{"compound": "polar orthorhombic (Pca21) ZrO2 with Sr on 3.12% of the cation sites and Mo on 3.12% of the cation sites", "system": "stress-free, one quasi-random Zr30SrMoO64 cell, uniform polarization reversal with the polar and spacer layers swapping roles", "method": "r2SCAN+rVV10", "remark": "this method missed its lab check; real films switch at far lower fields", "intrinsic coercive field from the path's steepest slope (forward) [MV/cm]": 7.2, "intrinsic coercive field from the path's steepest slope (backward) [MV/cm]": 6.7}
{"compound": "wurtzite-structure GaN containing 16.7 at.% calcium and 16.7 at.% zirconium relative to total cations", "system": "ε = 0% (biaxial), (0001) film, Ga₃₂Ca₈Zr₈N₄₈ SQS supercell, collective wurtzite-to-wurtzite inversion via the layered-hexagonal geometry", "method": "LDA", "remark": "the same calculation in r2SCAN+rVV10 missed its lab check; real films switch at far lower fields", "intrinsic coercive field from the path's steepest slope (forward) [MV/cm]": 24.4, "intrinsic coercive field from the path's steepest slope (backward) [MV/cm]": 25.9}
{"compound": "wurtzite GaN with Gd on 33.3% of the cation sites", "system": "(0001) film at +1% biaxial strain, one quasi-random Ga32Gd16N48 cell, uniform polarization reversal through the layered hexagonal structure", "method": "r2SCAN", "remark": "the same calculation in r2SCAN+rVV10 missed its lab check; real films switch at far lower fields", "intrinsic coercive field from the path's steepest slope (forward) [MV/cm]": 27.7, "intrinsic coercive field from the path's steepest slope (backward) [MV/cm]": 28.3}
{"compound": "Pca2₁ Hf₀.₅Zr₀.₅O₂ with 12.5% Sc on cation sites, compensated by vacancies on 3.12% of O sites", "system": "0% biaxially strained (111) film, disorder represented by a single Hf₁₄Zr₁₄Sc₄O₆₂ SQS, concerted polarization flip, polar and spacer layers exchanging roles", "method": "r2SCAN+rVV10", "remark": "this method missed its lab check; real films switch at far lower fields", "intrinsic coercive field from the path's steepest slope (forward) [MV/cm]": 7.2, "intrinsic coercive field from the path's steepest slope (backward) [MV/cm]": 4.5}